Calculated properties

crystal & symmetry & method & remark & energy of mixing from Ca2LaN2 and Ba2LaN2 in the R-3m structure [meV/atom] \\
\hline
monoclinic BaCaLaN₂ & #10 & PET-OMat-S (machine-learned potential) & doubtful: it includes the strain energy of another functional's geometry & -2.732 \\